Q: What does r²SCAN+rVV10 give for Mg substituting for Zn (next to 6 Cu and 8 Zn) in Cu4Zn3 (I4/mmm) (1 in 15)?
A: The density of states within about 0.4 eV of the Fermi level is 0.252 states/eV per atom.

Task: estimate the r²SCAN+SOC result for Sn(Ta)[0] (site 2 of 2) in Ta3Sn (P4/mmm) (32-atom supercell).
Answer: density of states within about 0.4 eV of the Fermi level 0.575 states/eV per atom

Q: What does PBEsol give for La4PSeS2 (I-4m2)?
A: The volume is 25.7 Å³ per atom.

Q: What does PBEsol give for SrMg2PtGa (I4mm)?
A: The bulk modulus is 54 GPa.

Q: What does r²SCAN give for HfTiP (P31m)?
A: The lattice constant a is 6.773 Å and the lattice constant c is 3.623 Å.

Q: What does r²SCAN give for an isolated sheet of NiSeS?
A: The density of states within about 0.4 eV of the Fermi level is 0.464 states/eV per atom.

Q: What does PBEsol give for Sr4IrO6 (R-3c)?
A: The calculated widest gap near the Fermi level is 2.199 eV and the calculated gap between filled and empty levels is 0.000 eV.

Q: What does PET-OMat-S (machine-learned potential) give for ordered Cd0.8Zn0.2Se0.4S0.6 (P1)?
A: The shear modulus (Hill average) is 19.17 GPa, the Young's modulus (Hill average) is 51.16 GPa, the highest zone-centre vibration of the computed cell is 277.9 cm⁻¹, the energy of mixing from Cd4ZnS5 and Cd4ZnSe5 in the I-4 structure is 3.896 meV/atom, the Poisson's ratio (Hill average) is 0.335 and the longitudinal speed of sound in a polycrystal is 3.978 km/s.

Task: estimate the SCAN result for Ga(Ge) (site 6 of 8) in ordered GeS0.125Se0.625Te0.25 (Pm) (1 in every 16 substituted) (remark: doubtful: it includes the strain energy of another functional's geometry).
Answer: substitution energy 0.23 eV

Q: What does optB88-vdW give for V(Pt)[0] (8-fold site) in Ca2ZrPt3Ge4 (P-4m2) (30-atom simulation cell, with respect to the elemental phases) (remark: doubtful: it includes the strain energy of another functional's geometry)?
A: The defect formation energy is 2.48 eV.

Q: What does HSE06+D3(BJ) give for Li(In) in InSiTe3 (P-31m) (1 in every 6 substituted)?
A: The calculated widest gap near the Fermi level is 0.790 eV and the calculated gap between filled and empty levels is 0.000 eV.

Q: What does LDA give for La3Pt3P2 (Cmcm)?
A: The density of states within about 0.4 eV of the Fermi level is 0.499 states/eV per atom.